When ordered TiFeRhIn<sub>0.5</sub>Al<sub>0.5</sub> (P-4m2, #115) is calculated with HSE03, the cell volume per atom is 13.7 Å3/atom.